When Sr₂Sc₂O₅ in P4/mmm is calculated with HSE (remark: doubtful: it includes the strain energy of another functional's geometry), the ΔHf is -3.28 eV per atom.
When PdGeS₂Se in C2/m is calculated with rev-vdW-DF2, the ΔHf is -0.38 eV per atom.
When TiWPt₂Si₄ in P2/m is calculated with LAK (remark: doubtful: it includes the strain energy of another functional's geometry), the ΔHf is -0.32 eV per atom.
We ran WC on YSc2In2N5 in R3m (remark: doubtful: it includes the strain energy of another functional's geometry) and found that its ΔHf is -1.11 eV per atom.
We ran r2SCAN+rVV10 on Pb2HfSnO6 in P4/mmm (remark: doubtful: it includes the strain energy of another functional's geometry) and found that its ΔHf is -2.28 eV per atom.
We ran TPSS on C14H18Au2Cl4N2 in C2/m (remark: doubtful: it includes the strain energy of another functional's geometry) and found that its ΔHf is -0.16 eV per atom.
When Mn₆FeAlO₂ in Fm3̄m is calculated with r²SCAN, the ΔHf is -0.55 eV per atom.
When SrCaNi8Sn4 in I422 is calculated with r2SCAN-L, the ΔHf is -0.31 eV per atom.
We ran HSE on Mo2Ag2CoAl3 in P4mm (remark: doubtful) and found that its ΔHf is 0.06 eV per atom.
When TaSnSSe₃ in P3m1 is calculated with BEEF-vdW (remark: doubtful: it includes the strain energy of another functional's geometry), the ΔHf is -0.53 eV per atom.
We ran PET-OMAD-S (machine-learned potential) on La₃Zn₄Si₂ in P6̄2m and found that its ΔHf is -0.52 eV per atom.
When ScPb in Pnma is calculated with r²SCAN, the ΔHf is -0.44 eV per atom.
When IrAgNi₂Al₄ in I4mm is calculated with DFT-LDA, the ΔHf is -0.56 eV per atom.
When AgCuSeO₄ in I4̄ is calculated with MACE-MPA-0 (machine-learned potential) (remark: doubtful: it relaxed to a cell whose proportions differ from the given one's by over 8%), the ΔHf is -0.61 eV per atom.
We ran HSE on Ga₅Al₃N₇As in P3m1 (remark: doubtful: it includes the strain energy of another functional's geometry) and found that its ΔHf is -0.75 eV per atom.
We ran GGA-PBEsol on barium antimonate in P3̄1m and found that its ΔHf is -2.02 eV per atom.